Calculated properties

Calculations on cubic Co₈N (Fm3̄m) with DFT (r2SCAN) yield a bulk elastic modulus of 221 GPa.
With r²SCAN+rVV10, we obtain for Tb4SnSe3 (I4/mmm) a ΔEf of -1.81 eV per atom.
Calculations on monoclinic ordered Bi₂Zr₀.₈₇₅Ti₀.₁₂₅O₅ (Cm) with r²SCANh yield an average volume per atom of 13.2 Å³ per atom.
With the study of adsorption in HSE06+D4 (starting from r²SCAN's structures), we obtain for the orthorhombic Al₅As₃S₃ (010) surface (Pmm2) an adsorption energy ΔE_S calculated with HSE06+D4 of -0.20 eV.
With r²SCAN+rVV10, we obtain for the monoclinic Na₄CoO₃ (101̄) surface (Cc) (remark: may be polar) a γ_surf of 0.65 J/m2.
Calculations on monoclinic NaH₈BC₄O₄ (C2/c) with r²SCAN+rVV10 yield a shear modulus of 7 GPa and a tensile modulus of 19 GPa.
Calculations on a neutral O monovacancy (V_{O}) in monoclinic Na₃CdRh₈O₁₆ (Pm) with DFT (r2SCAN) yield a change in total cell magnetization due to one vacancy of -1.12 Bohr magnetons.
With DFT (r2SCAN), we obtain for the monoclinic Ca₅Au₂ (100) surface (C2/c) a γ_surf of 0.57 J/m2.
With hybrid DFT (HSE06), we obtain for rhombohedral Cr₁₅Ta₁₆O₈₄(SO₄) (R3m) a calculated Eg of 3.15 eV.
Calculations on the rhombohedral Bi₃AsTe₆ (0001) surface (R3m) with band alignment in G0W0 (on r²SCAN's bands) yield an E_vac − E_VBM at the G0W0 level of 5.57 eV and an electron affinity χ of the lowest-energy surface from G_0W_0 of 4.90 eV.
With r²SCAN+rVV10, we obtain for orthorhombic ordered Ge₀.₇₅Si₀.₂₅Te (Pmn2₁) a theoretical density of 5.99 g/cm³, a ΔE vs. competing phases of 110 meV/atom and an E_coh of 3.34 eV per atom.
With DFT (r2SCAN), we obtain for orthorhombic Cu₂GeSe₃ an elongation of the equilibrium morphology of 1.04, an equilibrium crystal shape (ECS) flatness of 1.121, an area-weighted mean surface energy from the Wulff construction of 0.34 J/m2, an E_form (5 nm NP) of -0.231 eV per atom and a Wulff shape sphericity Ψ of 0.88.